HSE06 predicts that YLuTi2N2O4 (space group C2, monoclinic) has a calculated band gap of 2.56 eV.
PBEsol gives ZnAg5 (space group P4/mmm) a formation energy of -0.02 eV per atom.